{"formula": "tetragonal KBH₄(100) surface", "case": "film 9.3 angstroms in thickness", "xc": "SG4", "electron affinity [eV]": 1.0}
{"formula": "RaSr2F6", "sg": "I4/mmm", "case": "(100) surface, 4.2 Å film", "xc": "DFT (r2SCAN)", "electron affinity [eV]": 0.7}
{"formula": "CsNa₂H₃(100) surface", "sg": "Immm", "case": "film 8.2 angstroms in thickness", "xc": "DFT (PBEsol)", "electron affinity [eV]": 0.9}
{"formula": "Al₂B₃P₄As(112̄0) surface", "sg": "R3m", "case": "film 3.5 angstroms in thickness", "xc": "DFT (PBEsol)", "electron affinity [eV]": 4.5}
{"formula": "ZrNCl", "case": "nanosheet", "xc": "DFT (r2SCAN)", "electron affinity [eV]": 4.5}
{"formula": "zircon LuVO₄(100) surface", "case": "film 3.5 angstroms in thickness", "xc": "r²SCAN+D3(BJ)-ATM", "electron affinity [eV]": 3.6}
{"formula": "CeSiO₄(110) surface", "sg": "I4₁/amd", "case": "film 9.9 angstroms in thickness", "xc": "DFT (r2SCAN)", "electron affinity [eV]": 5.9}
{"formula": "TiSi₂C₃(112̄0) surface", "sg": "P3m1", "case": "film 9.4 angstroms in thickness", "xc": "r²SCAN+rVV10", "electron affinity [eV]": 3.9}